DFT results

r2SCAN predicts that Ge2Si3 (space group Imma, #74) (+2% (010) biaxial strain) has a lattice constant a of 3.987 Å, a lattice constant b of 3.880 Å, a lattice constant c of 28.11 Å, a density of 3.506 g/cm³, a mean distance to the nearest neighbour of 2.401 Å and a shortest distance from Si to its first shell of neighbours of 2.375 Å.